First-principles data

| crystal | case | functional | remark | result |
|---|---|---|---|---|
| Hf(N(CH3)2)(NH2) adsorbed on Hf/N-terminated HfN(100) | - | rev-vdW-DF2 | this method missed its lab check; the program warned about an electronic state | formation energy relative to Hf(s), CH$_{4}$(g), NH$_{3}$(g) and H$_{2}$(g) -0.57 eV |
| one added water molecule (whole or as two hydroxyls) in amorphous In2O3 | at a site beside a void where it rests at charge 0 as two hydroxyls, with O bonded to In at 2.14 Å, In at 2.20 Å, and O bonded to In at 2.15 Å, In at 2.22 Å, In at 2.23 Å, Fermi level at the conduction band minimum, against water vapour | r²SCAN | a learned potential made the glass; not checked against measurements, and a related check on crystals missed; without dispersion; one site in one model | E$_{form}$, charge state 0 -1.45 eV |
| Ni(CH$_{3}$N(CH$_{3}$)CH$_{2}$CHN(CH$_{3}$)CH$_{3}$) surface species on NiAl(110) whose outermost layer consists of Al and Ni atoms | - | RPBE//rev-vdW-DF2 | the same calculation in rev-vdW-DF2 missed its lab check | formation energy relative to Ni(s), CH$_{4}$(g), NH$_{3}$(g) and H$_{2}$(g) 8.09 eV |
| O vacancy near the amorphous HfO$_{2}$/amorphous In$_{3}$GaZn$_{2}$O$_{8}$ interface | with the Fermi level at the a-In$_{3}$GaZn$_{2}$O$_{8}$ VBM and O$_{2}$ molecules as reference state, 0.7 Å into a-In$_{3}$GaZn$_{2}$O$_{8}$ from interface 2, bonds to 1 hafnium and 3 indium | HISS | one site in one model; not converged with the cell's size; a lower structure may be missing; not checked against measurements | E$_{form}$(q = +2) -2.27 eV |
| SiFI on Si-terminated C54-TiSi$_{2}$(111) | - | RPBE//rev-vdW-DF2 | the same calculation in rev-vdW-DF2 missed its lab check; some starts fell apart, so it may be short-lived | formation energy relative to HF(g), SiH$_{4}$(g), HI(g) and H$_{2}$(g) -1.68 eV |
| (N$_{2}$)_i in amorphous In–Ga–Zn–O (In:Ga:Zn = 10:1:1) | site beside a cavity, molecular N$_{2}$ when q = 0, no metal–N bond at either end, n-type limit with E$_{F}$ at the CBM, vs. N$_{2}$ gas | HSE06 (relaxed in HSE06) | a learned potential made the glass; not checked against measurements; without dispersion; one site in one model | E$_{form}$, charge state 0 1.50 eV |
| single Cl-for-O substitution in amorphous-phase InGaZnO$_{4}$ | at an O site originally bonded to In at 2.06 Å, Zn at 2.16 Å, In at 2.21 Å, In at 2.24 Å, Fermi level at the conduction band minimum, against ½Cl2 and ½O2 | HSE06 | a learned potential made the glass; not checked against measurements; one site in one model; includes a lasting rearrangement of the glass | E$_{form}$, charge state +1 1.84 eV |
| Cl on O's site in amorphous In-Ga-Zn oxide (In:Ga:Zn = 1:2:1) | at an O site originally bonded to Ga at 1.86 Å, In at 2.06 Å, In at 2.16 Å, Fermi level at the conduction band minimum, against ½Cl2 and ½O2 | HISS | a learned potential made the glass; not checked against measurements; one site in one model; may include the glass's own relaxation; the ion has left its site, so it's more like an interstitial near a neutral vacancy | E$_{form}$, charge state -1 2.37 eV |
| CH$_{3}$C(C)O on Rh(111) | - | rev-vdW-DF2 | this method missed its lab check | energy of formation from CH$_{4}$(g), H$_{2}$O(g) and H$_{2}$(g) 2.93 eV |
| Ni(tmeda)Cl adsorbed on Ni/Si-terminated NiSi(111) | tmeda: tetramethylethylenediamine | RPBE//rev-vdW-DF2 | the same calculation in rev-vdW-DF2 missed its lab check | ΔE$_{form}$, energy zero set by solid Ni and CH$_{4}$, NH$_{3}$, HCl and H$_{2}$ gases 5.78 eV |
| O atom adsorbed on Mo(110) at a F precoverage of 7.1 nm⁻² | 1.12 nm² of surface per periodic cell | r2SCAN+rVV10//rev-vdW-DF2 | the same calculation in rev-vdW-DF2 missed its lab check on clean surfaces | ΔE$_{f}$ [H$_{2}$O(g)/H$_{2}$(g) reference] -1.58 eV; change in adsorption energy relative to the clean surface (positive = weaker binding) 0.34 eV |
| CH$_{3}$CH$_{2}$CH$_{2}$CH adsorbate on the Si termination of hexagonal MoSi$_{2}$(10$\bar{1}$1) | - | RPBE//rev-vdW-DF2 | the same calculation in rev-vdW-DF2 missed its lab check | ΔE$_{f}$ [CH$_{4}$(g)/H$_{2}$(g) reference] 3.14 eV |
| CH$_{3}$N(CH)CH$_{2}$ on Cu(111) | - | optB88-vdW//rev-vdW-DF2 | the same calculation in rev-vdW-DF2 missed its lab check | energy of formation from CH$_{4}$(g), NH$_{3}$(g) and H$_{2}$(g) 4.13 eV |
| O interstitial near the amorphous Al$_{2}$O$_{3}$/amorphous InGa$_{3}$Zn$_{2}$O$_{8}$ interface | 2.9 Å into the amorphous Al2O3 from interface 2, bonded to 4 Al at charge +2, bonded to 3 Al at charge -2, Fermi level at the VBM of amorphous InGa3Zn2O8, against O2 molecules | HSE06 | one site in one model; the defect moves or rebonds away from this site; not checked against measurements | E$_{form}$(q = +2) -0.61 eV |
| interstitial N$_{2}$ in amorphous Ga-Zn-O (Ga:Zn = 5:1) | site beside a cavity, molecular N$_{2}$ when q = 0, no metal–N bond at either end, n-type limit with E$_{F}$ at the CBM, vs. N$_{2}$ gas | DD-PBE0 | a learned potential made the glass; not checked against measurements; without dispersion; one site in one model | E$_{form}$, charge state 0 0.83 eV |
| oxygen interstitial defect in a-In-Zn-O, In/Zn = 1/3 | at a site where it rests at charge 0 as a peroxide ion, with O bonded to Zn at 2.06 Å, Zn at 2.06 Å, In at 2.40 Å, and O bonded to Zn at 1.96 Å, Zn at 2.16 Å, Zn at 2.24 Å, Fermi level at the conduction band minimum, against ½O2 | r²SCAN | a learned potential made the glass; not checked against measurements, and a related check on crystals missed; one site in one model | E$_{form}$, charge state 0 0.61 eV |